Computed values

InGaZnO4 quenched into the amorphous state at 270 K ps⁻¹, Ga atom (bonded to 4 O at 1.83 to 1.88 Å), pristine structure from quench run 4 / HSE06 on r2SCAN geometries (remark: such values missed their lab check; a learned potential made the glass) / ⁷¹Ga C_Q -18.6 MHz